Simulation summary

monoclinic AsS2 [P21]; r2SCAN+rVV10; magnetic moment per atom: 0.00 μB/atom
trigonal Hf2NaN3 [P-3m1]; PBEsol; magnetic moment per atom: 0.00 μB/atom